Calculations on Nb3TeIBr3Cl3 in P3m1 with r2SCAN+rVV10 yield a cell volume per atom of 27 Å³ per atom.
With DFT (r2SCAN), we obtain for CrMoN4 in P-6m2 a bulk modulus B0 of 268 GPa.
Calculations on Mn3TiO8 in Pm with r2SCAN+U yield a maximum on-site magnetic moment of 2.65 μB, a magnetisation μ0M of 0.00 T and a min(E_non-FM) − EFM of -18 meV per magnetic atom.
Calculations on GaInTe2 in P6_3mc with DFT (r2SCAN) yield a mass per unit volume of 5.28 g/cc.
Calculations on Sn2Ac2O7 in Fd-3m with DFT (r2SCAN) yield a mass per unit volume of 8.18 g/cc, a formation energy with respect to competing phases of -105 meV/atom and a cohesive energy per atom of 5.80 eV atom⁻¹.
In the lab, CuAlO2 (delafossite, R-3m) shows a thermal conductivity of 3.5 W/(m K) (298 K). Calculations on 2H-copper aluminum oxide (temperature: 300) with Boltzmann equation in the hybrid HSE06 yield an average lattice thermal conductivity at 300 K from the Boltzmann transport equation (HSE06) of 61.28 W/mK, a phonon thermal conductivity κph in the direction where it is lowest, from the Boltzmann equation with HSE06 at 300 K of 51.44 W/mK, a lattice thermal conductivity anisotropy ratio κ_max/κ_min at 300 K (BTE, HSE06) of 1.57, a mean relative phonon linewidth at 300 K (BTE, HSE06) of 0.76 % and a wave-like tunneling fraction of κL at 300 K from the Boltzmann transport equation with HSE06 of 0.40 %.
With Boltzmann transport at a constant relaxation time (r2SCAN's bands fitted to HSE06's, with spin-orbit coupling), we obtain for Bi2Te3 (bismuth telluride) in Fddd (temperature: 600, bands: hse06, doping: 19) a Seebeck coefficient at 600 K and an electron concentration of 10¹⁹ cm⁻³ in the constant relaxation time approximation of -270 μV/K, an electron inertial (conductivity) effective mass at 600 K for n = 10¹⁹ cm⁻³ of 0.13 m_e, a Nv*K* for 10¹⁹ electrons/cm³ at T = 600 K of 6.0, a maximum n-type power factor at 600 K (τ = 10 fs) of 24.3 μW/(cm K²), a peak thermoelectric power factor (PF) for electrons along the most favorable axis at 600 K with a constant relaxation time of 10 fs of 65.7 μW/(cm K²) and an n-type power factor anisotropy at 600 K (best-axis peak over worst-axis value at the same doping) of 54.9.
With DFT (r2SCAN), we obtain for OsRu3Ba11KH24O3F in Pm a bulk modulus B0 of 51 GPa.
Calculations on Bi3Ba2 in I-43d with DFT (r2SCAN) yield a principal plasma energy ratio ħω_p,mid/ħω_p,max of 1, a solar absorption efficiency of a flat surface of 60 %, a visible light transmission (VLT) at 10 nm film thickness of 50 %, a plasmonic quality factor −ε1/ε2 at 633 nm of 0.00, a reflectivity at 633 nm of 38 % and a ΔR between polarizations at 633 nm of 0 points.
With r2SCAN+rVV10, we obtain for Hf2LiS4 in Fd-3m a G of 24 GPa and an elastic modulus (E) of 64 GPa.
With DFT (r2SCAN), we obtain for MgRb2I4 in P2_1/m a mass per unit volume of 3.57 g/cc, a formation energy with respect to competing phases of -8 meV/atom and a cohesive energy per atom of 2.69 eV atom⁻¹.
With DFT (r2SCAN), we obtain for MgLu2O4 in Fd-3m a formation energy per atom of -3.5 eV atom⁻¹.
Calculations on Nb4NiTe4 in Pbam with r2SCAN+rVV10 (remark: the magnetic order is undecided) yield a maximum on-site magnetic moment of 0.39 μB, a magnetisation μ0M of 0.00 T, an absolute spin polarisation at the Fermi level of 0.00 % and a min(E_non-FM) − EFM of -4 meV per magnetic atom.
Calculations on Pb2MgWO6 (lead magnesium tungstate) in Pnma (temperature: 300) with DFT (r2SCAN) yield a lattice contribution to the c-axis thermal conductivity at 300 K from Boltzmann transport theory at the r2SCAN level of 1.14 W/mK.
Calculations on ScAsSe3 in I4/m with r2SCAN+rVV10 yield a magnetic moment of 0.0 μ_B/atom.
Calculations on GeSiAsP in R3m with r2SCAN+rVV10 yield a formation energy per atom of -0.1 eV atom⁻¹.
With PBEsol, for one domain at 0 K, we obtain for N-phase sodium niobate an absolute c-axis piezoelectric strain coefficient d33 of 16.0 pC/N.
With DFT (r2SCAN), we obtain for GaCu3S4 in P222_1 a cell volume per atom of 18 Å³ per atom.
Calculations on Hg9Y2Ge4F24 in P-1 with r2SCAN+D4 yield a ΔR between polarizations at 633 nm of 61 points.
Calculations on Sn3Ta2Zr3 in P6_3/mcm with DFT (r2SCAN) yield a G of 25 GPa and an elastic modulus (E) of 71 GPa.
Calculations on BePt3Th in P4mm with DFT (PBEsol) yield a formation energy per atom of -1.0 eV atom⁻¹.
Calculations on PtFeNaO4 in P2_1/c with r2SCAN+U yield a G of 75 GPa and an elastic modulus (E) of 194 GPa.
Calculations on GeSi3 in I-42d with DFT (r2SCAN) yield a calculated energy gap of 0.8 eV.
Calculations on AgTcO4 in I41/amd with r2SCAN+rVV10 yield a mass per unit volume of 4.97 g/cc, a formation energy with respect to competing phases of 59 meV/atom and a cohesive energy per atom of 4.70 eV atom⁻¹.
Calculations on CoSc3C4 in Immm with DFT (r2SCAN) (remark: the magnetic order is undecided) yield a magnetic moment of 0.0 μ_B/atom.
Calculations on Cd4TeSe3 in Pmm2 with Boltzmann equation in r2SCAN+rVV10 yield a Wigner coherence term as a fraction of the total lattice thermal conductivity at 300 K (r2SCAN, Boltzmann transport) of 3.00 %, a κph anisotropy ratio (max/min, 300 K, r2SCAN-BTE) of 1.12, a κ_lat along the lowest-conductivity axis (T = 300 K, BTE, r²SCAN) of 3.48 W/mK, an average phonon linewidth-to-frequency ratio at 300 K from the Boltzmann transport equation with r2SCAN of 3.00 % and a Tr(κL)/3 at 300 K from DFT (r2SCAN) and the Boltzmann transport equation of 3.76 W/mK.
With DFT (r2SCAN), we obtain for Cs2SnO3 (cesium stannate) in C2/m a mass per unit volume of 4.89 g/cc, a formation energy with respect to competing phases of 89 meV/atom and a cohesive energy per atom of 3.85 eV atom⁻¹.
Calculations on LiSrC2N3O in Cmcm with DFT (r2SCAN) yield a formation energy per atom of -1.0 eV atom⁻¹.
Calculations on Lu2HfO5 in Cmcm with DFT (r2SCAN) yield a mass per unit volume of 8.47 g/cc, a formation energy with respect to competing phases of 41 meV/atom and a cohesive energy per atom of 7.45 eV atom⁻¹.
With DFT (r2SCAN), we obtain for the (100) surface of MnAl6C5 in P2/c an ionisation energy of 3.8 eV.
With r2SCAN+U, we obtain for Sr6YFeB6O18 in R-3 a cell volume per atom of 12 Å³ per atom.
With HSE06 with spin-orbit coupling where it matters, at 300 K, we obtain for AlInO2 in Fd-3m a hole density-of-states effective mass (HSE06) of 0.25 m_e.